First-principles data

SnHfS4 [No. 26] was studied in r2SCAN+D3(BJ), where its formation enthalpy equals -1.18 eV/atom. the (101) Bi2SnGa2 surface [No. 139] (3.7 Å slab) was studied in HISS, where its theoretical energy band gap equals 0.00 eV. Within PBEsol, Gd_Mo in AlB2-type molybdenum diboride (1 of 8 replaced) is found to have a near-Fermi-level density of states (DOS, window half-width ≈ 0.4 eV) of 0.437 states/eV per atom, a near-E_F spin polarization of -1.48 %, a net spin magnetic moment per cell of 6.272 Bohr magnetons and a highest spin moment of any atom of 6.635 Bohr magnetons. In4AuPdLa12 [No. 189] was studied in PBEsol, where its incompressibility equals 43 GPa. Within r²SCAN, the (110) NiPt2CoFe6 surface [No. 99] (7.7 Å slab) is found to have a WF of 4.80 eV. Neutral Si_Ga in GaY2Si2 [No. 127] (supercell size: 30 atoms, reference: pure elements) was studied in r²SCAN, where its formation energy equals 0.63 eV. Si4PN3 [No. 12] was studied in HSE06, where its crystallographic density D_x equals 2.727 g/cc, its nearest-neighbor distance averaged over all atoms equals 1.813 Å, its unit-cell parameter a equals 9.998 Å, its b equals 6.040 Å, its lattice parameter c equals 7.487 Å and its cell angle beta (conventional cell) equals 93.11 deg. the (010) SnNiSb surface [No. 31] (10.9 Å slab) was studied in MACE-MPA-0 (machine-learned potential), where its specific surface energy equals 1.02 J/m^2. Ti2GeO6 [No. 136] was studied in HSEsol, where its theoretical max. energy gap near E_F equals 2.974 eV and its theoretical electronic gap between occupied and empty levels equals 2.974 eV. PbSnCd2Ag4Te8 [No. 38] was studied in SevenNet-l3i5 (machine-learned potential), where its incompressibility equals 32 GPa. Within HSE06, the (101) Mo5Nb4Ti surface [No. 123] (12.5 Å slab) is found to have a near-Fermi-level density of states (DOS, window half-width ≈ 0.2 eV) of 0.656 states/eV per atom. Within r²SCAN, the (001) FeCa3N3 surface [No. 63] (7.4 Å slab) (remark: doubtful: it includes the strain energy of another functional's geometry) is found to have a specific surface energy of 0.90 J/m^2. Cs2AlGaC4O12 [P-1] was studied in r²SCAN, where its excess enthalpy over a mechanical mixture of R-3 CsAlC2O6 and R-3 CsGaC2O6 equals 0.899 meV atom⁻¹. Within HSE06, a (010) slab of ordered InP0.8Sb0.2 (around 11 Å thick, {110} surface in the parent cubic setting, substitutional As on the outermost P sites) is found to have a theoretical energy band gap of 1.00 eV. Ge_Pb in tetragonal lead titanium oxide [No. 99] (1 of 8 replaced) was studied in PBEsol, where its substitutional energy equals 0.48 eV. Within HSE06, ordered LuAl0.75Ga0.25C [No. 8] is found to have an average volume per atom of 15.4 A^3/atom.